DFT results

crystal  symmetry  system  method  volume [Å³ per atom]
MnFeCo6  P4/mmm, #123  -2.4% uniaxial strain along [110]  DFT-LDA  9.6
CoNi2Sn6  Immm, #71  -  PET-OMat-S (machine-learned potential)  20.3